Q: What does r²SCAN give for the (100) surface of B2 ZrRu (space group Pm-3m)?
A: The surface energy is 2.42 J/m².